Calculated properties

Formula & Space group & Theory & VB1–VB2 splitting in the spin channel of the VBM [eV] & Absolute energy difference between the majority- and minority-spin VBMs [eV] \\
\hline
C16H20CuN4O6 & P-1, #2 & r²SCAN+rVV10 & 0.15 & 0.14 \\